Computed values

InNaTe2 (I4/mcm) (1 GPa) was studied in PBE+D3(BJ), where its calculated minimum direct band gap equals 0.677 eV.
Within PBE, Co2O3Zn (C2/m) (FM state) (remark: doubtful: the gap is so narrow that the bands may be crossed or inverted) is found to have a calculated VBM–CBM gap of 0.06 eV.
InNO3 (R3m) (lattice fixed to that of AgNO3) was studied in PBEsol, where its ⟨d_NN⟩ equals 1.531 Å and its In-site bond length averaged over the 6 nearest neighbours equals 2.636 Å.
6H-CSi (P63mc) (ε_biax = +2% in the (10-10) plane, all other strains zero) was studied in GFN1-xTB (tight binding), where its calculated minimum direct band gap equals 2.960 eV. In the lab, unstrained CSi (3C, F-43m) shows a smallest direct gap of 6.0 eV (298 K).